Calculated properties

With evGW0 from r2SCAN, we obtain for PdMgF6 in R-3, no. 148 a least direct gap by evGW0 of 6.48 eV.
With evGW0 from r2SCAN, we obtain for Al3YN4 in Cm, no. 8 a least direct gap by evGW0 of 4.84 eV.
Calculations on Sn2Li4Si3O12 in R-3c, no. 167 with evGW0 from r2SCAN yield a least direct gap by evGW0 of 7.06 eV.
With evGW0 from r2SCAN, we obtain for Rb2S2 in P-62m, no. 189 a least direct gap by evGW0 of 4.61 eV.
Calculations on Ta4Li2O11 in R-3c, no. 167 with evGW0 from r2SCAN yield a least direct gap by evGW0 of 5.80 eV.
With evGW0 from r2SCAN, we obtain for Mg2SnGeN4 in Pmn21 a least direct gap by evGW0 of 3.28 eV.
With evGW0 from r2SCAN, we obtain for Au5GeO4 in P21/c, no. 14 a least direct gap by evGW0 of 0.92 eV.
Calculations on ordered CdSe0.2S0.8 in R3m, no. 160 with evGW0 from r2SCAN yield a least direct gap by evGW0 of 2.12 eV.